DFT (PBEsol) predicts that the point defect Ni$_\text{Pd}$ in Au$_3$PdZr$_2$ [No. 99] (1 in 4) has a density of states N(E) averaged over approximately E$_F$ ± 0.4 eV of 0.420 states/eV per atom.
HSE12s gives a neutral Ir interstitial in Mg2IrSi2 [P4/mbm] (40-atom cell) a density of states N(E) averaged over approximately E$_F$ ± 0.4 eV of 0.162 states/eV per atom.